First-principles data

Ge3SnSi2N8 in Pm by PBE -> hole eff. mass (directional harmonic avg.) 1.597 m0, alloy formation enthalpy from the Pm parent compounds Ge3Si3N8 and Ge3Sn3N8 30.18 meV/atom
SnGeSSe in Pmc21 by GLLB-SC -> hole eff. mass (directional harmonic avg.) 0.270 m0
Ga2InScB4N8 in C2 by PBEsol (remark: doubtful) -> hole eff. mass (directional harmonic avg.) 1.364 m0
Mo2S3Te in Cm by r2SCAN+D3(BJ) -> hole eff. mass (directional harmonic avg.) 0.953 m0
ZnCdMg2O4 in P3m1 by r²SCAN -> hole eff. mass (directional harmonic avg.) 1.262 m0, G_Hill 36.86 GPa, VRH Young's modulus 100.5 GPa, elastic modulus C11 171.1 GPa, elastic modulus C12 95.48 GPa
ZrSiC2 in R3m by SCAN -> hole eff. mass (directional harmonic avg.) 0.774 m0
WSnO5 in Pmc21 by r²SCAN -> hole eff. mass (directional harmonic avg.) 4.736 m0
Sr3LiAsO6 in R-3c by PBEsol+D3 -> hole eff. mass (directional harmonic avg.) 1.984 m0
ZnCd3TeSe3 in R3m by PBE -> hole eff. mass (directional harmonic avg.) 0.157 m0, G_Hill 16.45 GPa, VRH Young's modulus 43.95 GPa, highest Gamma-point phonon wavenumber of the calculated cell 176.2 1/cm, alloy formation enthalpy from the P-43m parent compounds Cd3ZnSe4 and Cd3ZnTe4 11.54 meV/atom, Voigt-Reuss-Hill Poisson ratio ν_VRH 0.336
MoSeTe in R3m, nanosheet, 1L by r2SCAN+D3(BJ) -> hole eff. mass (directional harmonic avg.) 0.761 m0
MoTe4Br in P-1, nanosheet, 1L by r2SCAN+rVV10 -> hole eff. mass (directional harmonic avg.) 0.656 m0
ZrSSe, sheet by PBEsol -> hole eff. mass (directional harmonic avg.) 0.169 m0